Simulation summary

BaTl2Se2O8 (R-3m)
functional: SevenNet-0 (machine-learned potential)
shear modulus (Hill average): 2.72 GPa
Young's modulus (Hill average): 7.65 GPa
elastic constant C11: 25.11 GPa
elastic constant C12: 23.41 GPa
elastic constant C13: 5.67 GPa
elastic constant C33: 14.24 GPa

Al4P3Bi (I-42m)
functional: SOGGA11
shear modulus (Hill average): 34.23 GPa
Young's modulus (Hill average): 89.23 GPa
elastic constant C11: 107.0 GPa
elastic constant C12: 59.86 GPa
elastic constant C13: 60.71 GPa

Pd4Ni (I4/mmm)
functional: PET-OMat-S (machine-learned potential)
shear modulus (Hill average): 52.20 GPa
Young's modulus (Hill average): 141.7 GPa
elastic constant C11: 241.7 GPa
elastic constant C12: 105.3 GPa
elastic constant C13: 149.4 GPa
elastic constant C33: 192.2 GPa

ordered PbS0.2Se0.4Te0.4 (R3m)
functional: MACE-MPA-0 (machine-learned potential)
shear modulus (Hill average): 21.43 GPa
Young's modulus (Hill average): 54.95 GPa
highest zone-centre vibration of the computed cell: 210.9 cm⁻¹
energy relative to the R-3m order with 29% unlike pairs: -0.839 meV/atom
Poisson's ratio (Hill average): 0.282
longitudinal speed of sound in a polycrystal: 3.012 km/s

LiNbRhAl (F-43m)
functional: optB88-vdW
shear modulus (Hill average): 80.31 GPa
Young's modulus (Hill average): 204.8 GPa
elastic constant C11: 216.8 GPa
elastic constant C12: 119.2 GPa
elastic constant C44: 112.2 GPa
Poisson's ratio (Hill average): 0.275

MgLa2Cu3Al4 (P-4m2)
functional: PET-OMAD-S (machine-learned potential)
remark: doubtful: it relaxed to a cell whose proportions differ from the given one's by over 8%
shear modulus (Hill average): 22.07 GPa
Young's modulus (Hill average): 60.06 GPa
elastic constant C11: 86.79 GPa
elastic constant C12: 58.57 GPa
elastic constant C13: 65.95 GPa
elastic constant C33: 95.02 GPa

Mn2GeBr6 (P-31m)
functional: rev-vdW-DF2
shear modulus (Hill average): 10.49 GPa
Young's modulus (Hill average): 26.88 GPa
elastic constant C11: 52.54 GPa
elastic constant C12: 16.77 GPa
elastic constant C13: 9.36 GPa
elastic constant C33: 24.22 GPa

SrCu3Ge4O12 (Im-3)
functional: MACE-MPA-0 (machine-learned potential)
shear modulus (Hill average): 105.1 GPa
Young's modulus (Hill average): 263.8 GPa
elastic constant C11: 315.4 GPa
elastic constant C12: 111.0 GPa
elastic constant C44: 107.1 GPa
Poisson's ratio (Hill average): 0.255

Cu12Zn3Sn (P4/mmm)
functional: PET-OMAD-S (machine-learned potential)
shear modulus (Hill average): 45.43 GPa
Young's modulus (Hill average): 122.3 GPa
elastic constant C11: 167.2 GPa
elastic constant C12: 108.8 GPa
elastic constant C13: 119.5 GPa
elastic constant C33: 160.3 GPa

Sc4ZrAg5 (P4/mmm)
functional: PET-OMat-S (machine-learned potential)
shear modulus (Hill average): 24.00 GPa
Young's modulus (Hill average): 65.62 GPa
elastic constant C11: 95.40 GPa
elastic constant C12: 74.35 GPa
elastic constant C13: 76.11 GPa
elastic constant C33: 95.67 GPa

cinnabar cadmium telluride
functional: DFT (PBEsol)
shear modulus (Hill average): 17.05 GPa
Young's modulus (Hill average): 45.59 GPa
elastic constant C11: 65.00 GPa
elastic constant C12: 30.75 GPa
elastic constant C13: 39.74 GPa
elastic constant C33: 73.16 GPa
measured: CdTe (F-43m): shear modulus 14.2 GPa; CdTe (phase not stated): Young's modulus 35.9 GPa (polycrystal, 77 K, hot-pressed Irtran)

Cs2Ca2AsSb (P4mm)
functional: SevenNet-0 (machine-learned potential)
remark: doubtful: it relaxed to a cell whose proportions differ from the given one's by over 8%
shear modulus (Hill average): 8.66 GPa
Young's modulus (Hill average): 22.20 GPa
elastic constant C11: 29.47 GPa
elastic constant C12: 14.64 GPa
elastic constant C13: 10.41 GPa
elastic constant C33: 24.15 GPa

CoPt2PdSi4 (Pm)
functional: PET-OMat-S (machine-learned potential)
shear modulus (Hill average): 68.46 GPa
Young's modulus (Hill average): 181.2 GPa
Poisson's ratio (Hill average): 0.323
longitudinal speed of sound in a polycrystal: 5.202 km/s
transverse speed of sound in a polycrystal: 2.659 km/s
elastic Debye temperature: 365.2 K

KLuTe4 (P4/nbm)
functional: DFT (PBEsol)
shear modulus (Hill average): 17.39 GPa
Young's modulus (Hill average): 43.84 GPa
elastic constant C11: 69.84 GPa
elastic constant C12: 42.13 GPa
elastic constant C13: 10.92 GPa
elastic constant C33: 36.48 GPa

Cs2CdSe2 (Ibam)
functional: SevenNet-0+D3(BJ) (machine-learned potential)
shear modulus (Hill average): 5.72 GPa
Young's modulus (Hill average): 15.30 GPa
Poisson's ratio (Hill average): 0.338
longitudinal speed of sound in a polycrystal: 2.239 km/s
transverse speed of sound in a polycrystal: 1.109 km/s
elastic Debye temperature: 109.9 K

TiNiCu4Al2 (Pmmm)
functional: SevenNet-0 (machine-learned potential)
remark: doubtful: it relaxed to a cell whose proportions differ from the given one's by over 8%
shear modulus (Hill average): 35.26 GPa
Young's modulus (Hill average): 97.34 GPa
Poisson's ratio (Hill average): 0.380
longitudinal speed of sound in a polycrystal: 5.215 km/s
transverse speed of sound in a polycrystal: 2.293 km/s
elastic Debye temperature: 329.2 K